Calculations on a two-dimensional crystal of AsSeCl (No. 11) (2-layer-thick film) with rev-vdW-DF2 yield an electron affinity χ of 4.96 eV.
With DFT (r2SCAN), we obtain for the (001) surface of aragonite CaCO3 (Pnma) (11.9 Å film) an electron affinity χ of 0.45 eV.
With SevenNet-l3i5 (machine-learned potential), we obtain for a Sn atom occupying a Ge lattice site in ordered Ge0.2Si0.8 (No. 141) (1/10 substitution) a substitutional energy of 0.73 eV.
Calculations on the (100) facet of Pt3Fe2 (No. 43) (film 6.9 angstroms in thickness) with DFT (PBEsol) yield a magnetic moment per atom of 1.44 μB per atom.
With hybrid DFT (HSE06), we obtain for the (10-10) facet of Cd2MgSe3 (No. 164) (film 3.4 angstroms in thickness) a specific surface energy of 0.37 J m⁻².
With r2SCAN+D3(BJ), we obtain for a two-dimensional crystal of ScOCl (No. 59) (thickness 1 layer) an electron effective mass of 1.26 m_e.
With DFT (r2SCAN), we obtain for a P atom occupying an O lattice site (next to 1 Sn) in SnMnSr4O8 (No. 123) (1/16 substitution) (remark: not the ground state; doubtful) a density of states within about 0.4 eV of the Fermi energy of 0.151 states/eV per atom and a spin polarisation in the vicinity of the Fermi level of 55.55 %.
With DFT-LDA, we obtain for a neutral Y monovacancy in CuY2Mg2 (No. 15) (30-site supercell, all Δμ = 0 relative to the elemental phases) (remark: doubtful: it includes the strain energy of another functional's geometry) a formation energy E_f of 1.96 eV.
Calculations on Ir3Ru (No. 123) with DFT (PBEsol) yield a volume per atom of 13.9 Å³/atom.
With hybrid DFT (HSE06), we obtain for O substituting for F in K2PdF4 (P4/mmm) (1 in 16) a substitutional energy of 3.03 eV.
Calculations on a neutral Ni vacancy in LaNiGa (P63/mmc) (24-atom cell) with hybrid DFT (HSE06) yield a density of states within about 0.4 eV of the Fermi energy of 0.831 states/eV per atom.
With r2SCAN+D3(BJ), we obtain for a sheet of C2N2H5Cl (Cmc21) (1 layer) an energy of cleavage of 0.24 J m⁻².